crystal	symmetry	theory	result
BaGaBi2	P4/mmm	r2SCAN+rVV10	computed band gap 0.00 eV
vacancy-ordered double perovskite rubidium hexabromotitanate(IV)	-	r2SCAN+rVV10	effective mass of electrons 2.60 mₑ